Within r2SCAN, a Zn atom (bonded to 4 O; 2.35 Å from the defect) at interstitial H (charge -1; as a hydroxyl; nearest metals Zn at 2.3 Å, Zn at 2.5 Å, Zn at 2.6 Å, In at 2.7 Å and Ga at 3.3 Å) in a-InGaZnO₄ (remark: such values missed their lab check; a learned potential made the glass; it may ionize in a larger cell; metals trap two of the electrons, and in HSE06 such forms are almost never as stable as charge +1) is found to have a zinc-67 quadrupolar coupling C_Q of -15.3 MHz and a quadrupolar asymmetry parameter ηQ of 0.76.